We ran r2SCAN+rVV10 on scheelite-type NaBiMo<sub>2</sub>O<sub>8</sub> (I-4, tetragonal) (remark: without LO-TO splitting) and found that its highest-frequency Γ mode without LO–TO splitting is 887 cm-1.
We ran PBEsol on rhombohedral PdAgH<sub>2</sub> (R-3m, rhombohedral) and found that its ΔE<sub>f</sub> is -0.04 eV per atom.